Calculated properties

tetragonal As₂AuCo₂Cu [P-4m2, No. 115]; DFT-PBE; mass density 10.02 g/cm³; average nearest-neighbor distance ⟨d_NN⟩ 2.411 Å; a 3.471 Å; lattice constant c 7.269 Å; average Co-site bond length (9 nearest neighbors) 2.612 Å
monoclinic Se₄TiZr [P2/c, No. 13]; DFT-PBEsol; mass density 5.394 g/cm³; average nearest-neighbor distance ⟨d_NN⟩ 2.531 Å; a 6.415 Å; b-axis length 7.296 Å; lattice constant c 6.389 Å; β (conventional cell) 110.5 deg